First-principles data

IrRh5Al6 (C2/m, #12) by DFT-HSE06 → density of states within about 0.4 eV of the Fermi level 0.214 states/eV per atom
Co6Ni3Cu (Amm2, #38), neutral Co monovacancy (next to 7 Co, 1 Cu and 4 Ni), 30-atom cell by BEEF-vdW → density of states within about 0.4 eV of the Fermi level 1.059 states/eV per atom, spin polarisation near the Fermi level -71.06 %, net spin moment of the cell 34.2 μB, largest spin moment on one atom 1.747 μB
Co2FeAl (Fm-3m), V substituting for Al, 12.5% V by DFT-PBEsol → lattice constant a 5.632 Å, mean distance from the doped site to its 8 nearest neighbours 2.411 Å, change in volume per atom 0.290 %
CaYAuSn (F-43m), (110) surface, 7.8 Å film by DFT-PBEsol (remark: doubtful) → density of states within about 0.2 eV of the Fermi level 0.400 states/eV per atom
Ba3ScSn2O9 (P-3m1, #164) by r²SCAN+D3(BJ)-ATM → density of states within about 0.4 eV of the Fermi level 0.615 states/eV per atom
Cd4HgS5 (Imm2) by MS2 → mean electron mass 0.12 m_e
Mg2Si (Pnma), Sb substituting for Si, 1 in 16 by AM05 → density of states within about 0.4 eV of the Fermi level 0.219 states/eV per atom
ZrPt7Si2 (I4/mmm, #139), (100) facet, 6.0 Å film by optB88-vdW (remark: doubtful: it includes the strain energy of another functional's geometry) → surface energy 2.11 J/m2
AlGaSeSTe (Cc, #9) by DFT (LDA) → volume 25.7 Å³/atom
In5AlN3As3 (P31m) by PET-OMAD-S (machine-learned potential) → elastic Debye temperature 235.2 K
ZrS2I2 (C2/m), sheet, 2 layers by rVV10 → cleavage energy 0.27 J/m2
SiO2 (P1, #1), Nb substituting for Si (site 2 of 4), 1 in 16 by DFT-PBEsol → substitution energy 2.78 eV
ordered Sn0.5Ge0.5InP2 (Fmm2, #42), neutral Ge monovacancy, 32-atom cell, from the pure elements by DFT-r2SCAN (remark: doubtful) → defect formation energy 0.87 eV
KGa (Pnma, #62), (001) facet, 12.7 Å film by mTASK → work function 1.25 eV
La5Ir2Sb (Fmmm, #69), Bi substituting for Sb, 1 in 4 by DFT-PBEsol → lattice constant a 11.40 Å, lattice constant b 11.40 Å, lattice constant c 13.72 Å, mean distance from the doped site to its 10 nearest neighbours 3.443 Å, change in volume per atom 0.614 %
Ge2VF8 (C2/m, #12), neutral F monovacancy (next to 1 V), 33-atom cell, from the pure elements by rVV10 → defect formation energy 3.51 eV
Li2MgZrSe4 (P2/m, #10) by DFT-r2SCAN → mean electron mass 0.44 m_e
ordered Zr0.25Ti0.75N (Pmmm, #47) by DFT (LDA) → density of states within about 0.4 eV of the Fermi level 0.416 states/eV per atom
ZrIn2 (I4_1/amd, #141) by DFT-HSE06 → density of states within about 0.4 eV of the Fermi level 0.316 states/eV per atom
Mn2Ir, (010)-oriented slab, about 7 Å thick, with Ru for the outermost Ir by DFT-r2SCAN (remark: doubtful) → work function 4.31 eV
ordered In0.25Ga0.75As (Pm-3m, #221) by DFT-PBEsol → theoretical band gap 0.00 eV; vs measured: In0.25Ga0.75As (alloy, F-43m): band gap = 1.18 eV (film, strained on GaAs, optical measurement)
wolframite InTaO4 (P2/c, #13) by DFT-PBEsol → bulk modulus 181 GPa; vs measured: bulk modulus = 179 GPa (wolframite)
Rh5Te8 (P-3m1, #164), Cl substituting for Te (3-fold site), 1 in 16 by DFT (LDA) → density of states within about 0.4 eV of the Fermi level 0.553 states/eV per atom
NbMo3S8, sheet by DFT-HSE06 → density of states within about 0.4 eV of the Fermi level 0.198 states/eV per atom
La3ZrSb5 (P6_3/mcm, #193), neutral Sb monovacancy (8-fold site), 36-atom cell, from the pure elements by DFT-PBEsol → defect formation energy 1.70 eV
Sr6V4AsO15 (R3m) by r²SCAN+D3(BJ)-ATM → largest spin moment on one atom 0.357 μB
Sn (Pa-3) by DFT-HSE06 → theoretical band gap 0.00 eV; vs measured: Sn (α): band gap = 0.0 eV (300 K, direct)
BaPdCuGa (R3m, #160), (11-20) facet, 4.4 Å film by DFT-PBEsol → work function 3.19 eV
TiAl3N4 (I4/mmm), (100) surface, 8.2 Å film by HSE03 → work function 1.90 eV
CaPtPdGa2 (P4/nmm, #129), (100) facet, 8.2 Å film by DFT (LDA) (remark: doubtful: it includes the strain energy of another functional's geometry) → surface energy 1.26 J/m2
ordered SrAu2Ga1.5Al0.5 (P-4m2, #115), neutral Ga monovacancy (5-fold site), 30-atom cell by DFT-HSE06 → density of states within about 0.4 eV of the Fermi level 0.379 states/eV per atom
YSI, sheet by HSEsol → electron affinity 3.62 eV